First-principles data

GdPd2Si2 (gadolinium palladium silicide) (I4/mmm) was studied in DFT (r2SCAN), where its mean Bader charge (Gd) equals 1.65 e, its mean Bader charge (Pd) equals -0.81 e and its mean Bader charge (Si) equals -0.01 e. NaCdAs (sodium cadmium arsenide) (Pnma) was studied in DFT (r2SCAN), where its mean Bader charge (Na) equals 0.84 e, its mean Bader charge (Cd) equals 0.39 e and its mean Bader charge (As) equals -1.22 e. Within r2SCAN+U, CsMgTiF6 (cesium magnesium titanium fluoride) (Imma) is found to have a mean Bader charge (Cs) of 0.95 e, a mean Bader charge (Mg) of 1.80 e, a mean Bader charge (Ti) of 2.22 e and a mean Bader charge (F) of -0.83 e. intermetallic YMgPdGa (F-43m) was studied in DFT (r2SCAN), where its mean Bader charge (Y) equals 1.58 e, its mean Bader charge (Mg) equals 1.54 e, its mean Bader charge (Pd) equals -1.76 e and its mean Bader charge (Ga) equals -1.37 e. Within DFT (r2SCAN), intermetallic ScZr3Sn (P-1) is found to have a mean Bader charge (Sc) of 1.11 e, a mean Bader charge (Zr) of 0.19 e and a mean Bader charge (Sn) of -1.68 e. Y4SbTe2Se (P2/m) was studied in r2SCAN+rVV10, where its mean Bader charge (Y) equals 1.67 e, its mean Bader charge (Sb) equals -1.93 e, its mean Bader charge (Te) equals -1.50 e and its mean Bader charge (Se) equals -1.74 e. Ag2BeCl4 (silver beryllium chloride) (I-42m) was studied in r2SCAN+rVV10, where its mean Bader charge (Ag) equals 0.63 e, its mean Bader charge (Be) equals 1.72 e and its mean Bader charge (Cl) equals -0.74 e. C32H40N2S2 (P-1) was studied in r2SCAN+rVV10, where its mean Bader charge (C) equals 0.05 e, its mean Bader charge (H) equals 0.01 e, its mean Bader charge (N) equals -1.29 e and its mean Bader charge (S) equals 0.25 e. Zr2CrB6 (P6/mmm) was studied in DFT (r2SCAN), where its mean Bader charge (Zr) equals 1.66 e, its mean Bader charge (Cr) equals 1.07 e and its mean Bader charge (B) equals -0.73 e. Within DFT (r2SCAN), ZrPd2Au2 (C2/m) is found to have a mean Bader charge (Zr) of 1.85 e, a mean Bader charge (Pd) of -0.38 e and a mean Bader charge (Au) of -0.55 e. intermetallic NiRh4CuGa2 (P4/mmm) was studied in DFT (r2SCAN), where its mean Bader charge (Ni) equals 0.32 e, its mean Bader charge (Rh) equals -0.45 e, its mean Bader charge (Cu) equals 0.23 e and its mean Bader charge (Ga) equals 0.63 e. intermetallic Co3InSn5 (P6/mmm) was studied in DFT (r2SCAN), where its mean Bader charge (Co) equals -0.25 e, its mean Bader charge (In) equals 0.24 e and its mean Bader charge (Sn) equals 0.10 e. Within DFT (r2SCAN), intermetallic Ti6AlSn (P-6m2) is found to have a mean Bader charge (Ti) of 0.51 e, a mean Bader charge (Al) of -1.19 e and a mean Bader charge (Sn) of -1.87 e. Ce2Ni7P4 (cerium nickel phosphide) (Pmn2_1) was studied in DFT (r2SCAN), where its mean Bader charge (Ce) equals 1.54 e, its mean Bader charge (Ni) equals -0.01 e and its mean Bader charge (P) equals -0.75 e. MgPt6Sb (P4/mmm) was studied in DFT (r2SCAN), where its mean Bader charge (Mg) equals 1.66 e, its mean Bader charge (Pt) equals -0.46 e and its mean Bader charge (Sb) equals 1.12 e. AgAu7Ga3 (C2/m) was studied in DFT (r2SCAN), where its mean Bader charge (Ag) equals 0.27 e, its mean Bader charge (Au) equals -0.36 e and its mean Bader charge (Ga) equals 0.75 e. Within DFT (r2SCAN), Pd4P (palladium phosphide) (I4_1/a) is found to have a mean Bader charge (Pd) of -0.04 e and a mean Bader charge (P) of 0.17 e. Within DFT (r2SCAN), Rb2PtF6 (P-3m1) is found to have a mean Bader charge (Rb) of 0.93 e, a mean Bader charge (Pt) of 2.00 e and a mean Bader charge (F) of -0.64 e. Ba2SrZn2P4 (barium strontium zinc phosphide) (C2/m) was studied in r2SCAN+rVV10, where its mean Bader charge (Ba) equals 1.31 e, its mean Bader charge (Sr) equals 1.43 e, its mean Bader charge (Zn) equals 0.51 e and its mean Bader charge (P) equals -1.27 e. Within DFT (r2SCAN), SmNiIn (P-62m) is found to have a mean Bader charge (Sm) of 1.38 e, a mean Bader charge (Ni) of -1.02 e and a mean Bader charge (In) of -0.36 e. Within r2SCAN+rVV10, C17H13NO5 (P-1) is found to have a mean Bader charge (C) of 0.30 e, a mean Bader charge (H) of 0.16 e, a mean Bader charge (O) of -1.19 e and a mean Bader charge (N) of -1.25 e. Within DFT (r2SCAN), intermetallic V4Ir5Al (P4/mmm) is found to have a mean Bader charge (V) of 1.23 e, a mean Bader charge (Ir) of -1.43 e and a mean Bader charge (Al) of 2.24 e. C8H12Cl6N4O2Re (P21/c) was studied in r2SCAN+rVV10, where its mean Bader charge (Re) equals 1.84 e, its mean Bader charge (C) equals 0.59 e, its mean Bader charge (O) equals -1.21 e, its mean Bader charge (N) equals -1.31 e, its mean Bader charge (H) equals 0.38 e and its mean Bader charge (Cl) equals -0.58 e. Within DFT (r2SCAN), Ba2AlTeO6 (R-3m) is found to have a mean Bader charge (Ba) of 1.62 e, a mean Bader charge (Al) of 2.56 e, a mean Bader charge (Te) of 2.88 e and a mean Bader charge (O) of -1.45 e.